Computed values

rhombohedral Sc5Y (R32) by r²SCAN -> volume per atom 26 Å^3/atom
trigonal AmLi2Br6 (P-31m) by r2SCAN+rVV10 -> net magnetization 0.0 μB/atom
monoclinic CeRaBr4 (C2/c) by r2SCAN+U -> net magnetization 0.0 μB/atom
RbBiGeS4 (P21/c) by r2SCAN+rVV10 -> pressure derivative of the band gap -76.9 meV/GPa, calculated slope of Eg versus the natural logarithm of volume 1.68 eV, calculated aV (lowest direct gap) 1.91 eV, bulk modulus 21.8 GPa
cubic AlRuNiCr (F-43m) by r²SCAN -> bulk modulus B0 206 GPa
monoclinic Ni3Cs2F8 (C2/m) by r2SCAN+U -> net magnetization 0.2 μB/atom
Ni3Bi2 (Ibam) by r²SCAN -> hyperbolic spectral bandwidth Δ(ħω) 0.00 eV, average imaginary part of the interband relative permittivity (800–2500 nm) 33
orthorhombic Zr2HfSc2 (Cmcm) by r²SCAN -> bulk modulus B0 75 GPa
cubic GdKCs2I6 (Fm-3m) by r2SCAN+rVV10 -> depth of the other spin channel's band edge below the valence band maximum 0.01 eV, E_CBM(opposite spin) − E_CBM 0.71 eV
Hf4InC2Te (P-6m2) by r²SCAN -> plasma frequency 3.15 eV, root mean square (RMS) electron velocity on the Fermi surface 6.32 ×10⁵ m/s, product of resistivity and mean free path 32.5 ×10⁻¹⁶ Ω m², plasma frequency along the direction where it is lowest 1.60 eV, largest intraband plasma frequency 3.69 eV, ρλ along the most favorable axis 24.1 ×10⁻¹⁶ Ω m²
SrCuScTeSe2 (Cmcm) by r2SCAN+rVV10 -> a-axis electron effective mass 0.40 m_0, electron m* (∥ c) 1.6 m_0, me* along b 2.1 m_0
CaPd3Si2 (C2/m) by r²SCAN -> formation energy per atom -0.8 eV atom⁻¹
monoclinic Rh3YP2 (C2/m) by r²SCAN -> volume per atom 15 Å^3/atom
monoclinic V7Te12 (C2/m) by r2SCAN+rVV10 -> bulk modulus B0 41 GPa
monoclinic Zn3Cu2Ca2 (C2/m) by r²SCAN -> elastic stiffness constant C11 77.7 GPa, elastic stiffness constant C12 40.0 GPa, elastic stiffness constant C13 27.2 GPa, elastic stiffness constant C22 102 GPa, elastic stiffness constant C23 66.1 GPa, elastic stiffness constant C33 103 GPa
TiCoPd (C2/m) by r²SCAN -> net magnetization 0.0 μB/atom